Simulation summary

Within B2GP-PLYP-D3(BJ)//ωB97X-D3(BJ), gaseous Zr(vinyl)(NMe2)3 (name: tris(dimethylamido)(vinyl)zirconium) (remark: not checked against measurements) is found to have a vertical ionization energy of 7.86 eV and an IP_ad (cation rearranges during geometry optimization) of 6.95 eV. Within r²SCAN molecular dynamics, the N recoil in gallium mononitride (P63mc) (wurtzite, PKA bonded to 4 Ga, 192-atom supercell at 0 K, recoil direction [-0.37 1 -0.63 0.32], 20° from the direction to a bonded neighbor, impact parameter 0.7 Å with the Ga atom 1.8 Å ahead) (remark: not checked against measurements; may depend on the k-points and the cell's size; from the kinematics of one head-on collision with a free atom) is found to have a lowest Xe ion impact energy that can deliver the threshold recoil for any residual damage of 81.5 eV and an electron beam energy threshold for any lasting displacement damage of 157 keV.